Simulation summary

DFT (r2SCAN) gives ordered Mg0.25Zn0.75Se [#121] (at 300 K) a κ_L,a of 13 W/mK, a b-axis lattice thermal conductivity of 13 W/mK and a c-axis lattice thermal conductivity of 13 W/mK.
HSE06 + spin-orbit coupling gives 2H-WSe2 [P63/mmc] an a-axis electrical conductivity per relaxation time σ/τ of the undoped material at 900 K of 0.0027 ×10¹⁸ per Ω m s and a ratio of c-axis electrical conductivity to relaxation time at 900 K without doping of 0.0016 ×10¹⁸ per Ω m s.
r2SCAN + spin-orbit coupling predicts that copper gold gallium sulfide (CuAuGa2S4) [#82] (remark: The undoped crystal's own electrons and holes change the coefficient by 10 μV/K or more up to 10¹⁹ per cm³ at 900 K, and the second set's often at heavier doping and lower temperature too. Those values hang on the gap, and on giving electrons and holes the same relaxation time. r2SCAN usually makes a gap too narrow. HSE06 gives these bands a gap of 1.59 eV) has an a-axis electrical conductivity per relaxation time σ/τ of the undoped material at 600 K of 0.0027 ×10¹⁸ per Ω m s, an a-axis electrical conductivity per relaxation time σ/τ of the undoped material at 900 K of 0.066 ×10¹⁸ per Ω m s, a ratio of c-axis electrical conductivity to relaxation time at 600 K without doping of 0.0029 ×10¹⁸ per Ω m s and a ratio of c-axis electrical conductivity to relaxation time at 900 K without doping of 0.070 ×10¹⁸ per Ω m s.
hybrid DFT (HSE06) gives InYSeS [#187] an optical permittivity ε_opt of 7.79, an optical index n of 2.79, a double refraction of 0.172, a R (below E_g) of 0.223 and an α_el of 17.6 Å³ per formula unit.
r2SCAN + spin-orbit coupling gives holes in NaYB4H16 [#63] a Seebeck coefficient (1e+18 cm⁻³ doping, 300 K) of 750 μV/K, a Seebeck coefficient (1e+19 cm⁻³ doping, 300 K) of 551 μV/K, a Seebeck coefficient (1e+20 cm⁻³ doping, 300 K) of 353 μV/K and a Seebeck coefficient (1e+21 cm⁻³ doping, 300 K) of 152 μV/K.
r2SCAN + spin-orbit coupling predicts that electrons in Zn3BeS4 [R3m] has a Seebeck coefficient (1e+18 cm⁻³ doping, 300 K) of -307 μV/K, a Seebeck coefficient (1e+19 cm⁻³ doping, 300 K) of -131 μV/K and a Seebeck coefficient (1e+20 cm⁻³ doping, 300 K) of -60 μV/K.
DFT (r2SCAN) predicts that A15 IrV3 [#223] (at 600 K) (remark: metallic, and in good metals electrons carry most of the heat; by r2SCAN, their part is 44 W/(m K) at 300 K; the lattice part leaves out scattering by electrons, so may be too high) has a lattice thermal conductivity (k_L) of 21 W/mK, an isotope-pure lattice thermal conductivity (LTC) of 21 W/mK, a κ_lat (grain size 100 nm) of 14 W/mK, a lattice thermal diffusivity (D_lat) of 7.0 mm²/s, a volumetric heat capacity at constant volume of 3.00 MJ/(m³ K) and a mode-heat-capacity-weighted average anharmonic linewidth as a percentage of frequency of 0.36.
r2SCAN + spin-orbit coupling gives holes in ordered Mg0.25Hg0.5Cd0.25Te [#121] (remark: The undoped crystal's own electrons and holes change the coefficient by 10 μV/K or more up to 10¹⁸ per cm³ at 600 K and up to 10¹⁹ at 900 K, and the second set's often at heavier doping and lower temperature too. Those values, of which some even have their sign reversed, hang on the gap, and on giving electrons and holes the same relaxation time. r2SCAN usually makes a gap too narrow. HSE06 gives these bands a gap of 0.85 eV) a Seebeck coefficient (1e+18 cm⁻³ doping, 600 K) of 532 μV/K, a Seebeck coefficient (1e+19 cm⁻³ doping, 600 K) of 369 μV/K, a Seebeck coefficient (1e+20 cm⁻³ doping, 600 K) of 185 μV/K and a Seebeck coefficient (1e+21 cm⁻³ doping, 600 K) of 65 μV/K.
DFT (r2SCAN) gives Al2Se4O11 [#7] a root-mean-square displacement of oxygen atoms along a at 298 K of 0.100 Å, an rms vibrational amplitude of O in the b direction at 298 K of 0.098 Å and a √⟨u_c²⟩ of O at 298 K of 0.095 Å.
DFT (r2SCAN) predicts that Ca2ZrSnN4 [P2/m] has a static dielectric constant κ of 58.5.
r2SCAN+U and HSE06 predicts that Fe2C2N3H3F5 [#15] has an optical permittivity ε_opt of 2.63, an ionic part of the relative permittivity of 3.72, an optical index n of 1.62, a double refraction of 0.175, a R (below E_g) of 0.056 and an α_el of 13.6 Å³ per formula unit.
DFT (r2SCAN) predicts that TaGa3Ca3Si2O14 [#150] has a percentage change in lattice constant a for a volume change of 1% of 0.40 and a relative change in cell parameter c (%) for a relative volume change of 1% of 0.20.
r2SCAN + spin-orbit coupling gives copper molybdenum sulfide (Cu2MoS4) [#111] (remark: The undoped crystal's own electrons and holes change the coefficient by 10 μV/K or more up to 10¹⁸ per cm³ at 900 K, and the second set's often at heavier doping and lower temperature too. Those values hang on the gap, and on giving electrons and holes the same relaxation time. r2SCAN usually makes a gap too narrow. HSE06 gives these bands a gap of 1.82 eV) an a-axis electrical conductivity per relaxation time σ/τ of the undoped material at 600 K of 0.00012 ×10¹⁸ per Ω m s, an a-axis electrical conductivity per relaxation time σ/τ of the undoped material at 900 K of 0.010 ×10¹⁸ per Ω m s, a ratio of c-axis electrical conductivity to relaxation time at 600 K without doping of 0.00016 ×10¹⁸ per Ω m s and a ratio of c-axis electrical conductivity to relaxation time at 900 K without doping of 0.012 ×10¹⁸ per Ω m s.
r2SCAN+U+rVV10 predicts that indium chromium fluoride (In2CrF5) [#2] has a root-mean-square displacement of In along one axis at 0 K of 0.051 Å, a root-mean-square displacement of Cr along one axis at 0 K of 0.042 Å and a root-mean-square displacement of F along one axis at 0 K of 0.069 Å.
r2SCAN + spin-orbit coupling gives mobile electrons in yttrium copper tungsten oxide (YCuW2O8) [#2] (remark: The undoped crystal's own electrons and holes change the coefficient by 10 μV/K or more up to 10¹⁸ per cm³ at 900 K, and the second set's often at heavier doping and lower temperature too. Those values hang on the gap, and on giving electrons and holes the same relaxation time. r2SCAN usually makes a gap too narrow. HSE06 gives these bands a gap of 2.35 eV) a Seebeck coefficient (1e+18 cm⁻³ doping, 300 K) of -630 μV/K, a Seebeck coefficient (1e+19 cm⁻³ doping, 300 K) of -432 μV/K, a Seebeck coefficient (1e+20 cm⁻³ doping, 300 K) of -237 μV/K and a Seebeck coefficient (1e+21 cm⁻³ doping, 300 K) of -76 μV/K.
DFT (r2SCAN) gives intermetallic Hf6GaBi2 [#189] a ρ(300 K) of 56.0 μΩ·cm.